According to r2SCAN+rVV10, the reaction F* + Hf(NEtMe)4 → NEtMe* + HfF(NEtMe)3 (Hf(NEtMe)4 = tetrakis(ethylmethylamido)hafnium) on non-crystalline Si3N4 with areal densities of 4.3 F and 4.3 NH per square nanometre (1.16 nm² cell) (remark: its edge-sharing tetrahedra may be unusually reactive; one patch of a glass that a learned potential made; the slab has a lower form) has a length of the N-Si bond created by the reaction, measured in the product of 1.71 Å.